DFT results

Q: What does r2SCAN+D3(BJ) give for sulfurous anhydride (SO2) [Aea2, No. 41]?
A: The calculated density is 2.040 g/cc and the average nearest-neighbor distance is 1.443 Å.
Experimentally, SO2 (phase not stated) has a density of 1.928 g/cm³ (82 K).